Computed values

- AgTaO3 (space group R-3c): r2SCAN density ρ 9.23 g cm⁻³, formation energy ΔEcp relative to the most competing phases -1 meV per atom, cohesive energy Ec 6.07 eV atom⁻¹ [measured: AgTaO3 (perovskite type): density 9.244 g/cm³ (X-ray cell volume)]
- Pr4Bi2O (space group I4/mmm): r²SCAN+rVV10 density ρ 8.28 g cm⁻³, formation energy ΔEcp relative to the most competing phases 81 meV per atom, DOS at EF 0.50 per eV per atom
- titanium tantalum vanadium carbide Ti2TaV3C4 (space group #166): r2SCAN density ρ 7.19 g cm⁻³, formation energy ΔEcp relative to the most competing phases 13 meV per atom, cohesive energy Ec 6.94 eV atom⁻¹, DOS at EF 0.28 per eV per atom
- Hf7B10N2 (space group P-6m2): r2SCAN density ρ 11.79 g cm⁻³, formation energy ΔEcp relative to the most competing phases 28 meV per atom, cohesive energy Ec 7.33 eV atom⁻¹, DOS at EF 0.19 per eV per atom
- calcium silver fluoride CaAg3F6 (space group #65): r2SCAN density ρ 5.03 g cm⁻³, formation energy ΔEcp relative to the most competing phases 62 meV per atom, cohesive energy Ec 3.68 eV atom⁻¹
- Ca3HfP2Se2 (space group R-3m): r²SCAN+rVV10 density ρ 4.68 g cm⁻³, formation energy ΔEcp relative to the most competing phases 41 meV per atom, cohesive energy Ec 5.09 eV atom⁻¹, DOS at EF 0.03 per eV per atom
- Zr8Sc18KRbO4 (space group #25): r2SCAN density ρ 4.09 g cm⁻³, formation energy ΔEcp relative to the most competing phases 99 meV per atom, cohesive energy Ec 4.80 eV atom⁻¹, DOS at EF 0.64 per eV per atom
- Ru11HIO47 (space group #1): optB86b-vdW density ρ 3.57 g cm⁻³, formation energy ΔEcp relative to the most competing phases 31 meV per atom
- Ca7Cu8NiO16 (space group Amm2): HSE06 density ρ 4.81 g cm⁻³, formation energy ΔEcp relative to the most competing phases 51 meV per atom
- barium technetium bismuth oxide Ba39TcBi16O16 (space group #139): r²SCANh density ρ 6.06 g cm⁻³, formation energy ΔEcp relative to the most competing phases 74 meV per atom
- iron gallium carbide Fe5Ga3C (space group #193): r2SCAN density ρ 7.77 g cm⁻³, formation energy ΔEcp relative to the most competing phases 175 meV per atom, cohesive energy Ec 4.32 eV atom⁻¹, DOS at EF 0.44 per eV per atom
- Be3MgPo2Te2 (space group #115): r²SCAN+rVV10 density ρ 5.73 g cm⁻³, formation energy ΔEcp relative to the most competing phases 47 meV per atom, cohesive energy Ec 3.32 eV atom⁻¹
- Ag3ScSb2S6 (space group P-31c): r²SCAN+rVV10 density ρ 4.45 g cm⁻³, cohesive energy Ec 3.73 eV atom⁻¹
- LaBaSiO3N (space group #62): r2SCAN density ρ 5.99 g cm⁻³, cohesive energy Ec 6.28 eV atom⁻¹
- intermetallic Li4BaZn (space group #65): r2SCAN density ρ 2.46 g cm⁻³, formation energy ΔEcp relative to the most competing phases 40 meV per atom, cohesive energy Ec 1.67 eV atom⁻¹, DOS at EF 0.54 per eV per atom
- potassium copper oxide KCu3O4 (space group #123): r²SCAN+U density ρ 4.23 g cm⁻³, formation energy ΔEcp relative to the most competing phases 42 meV per atom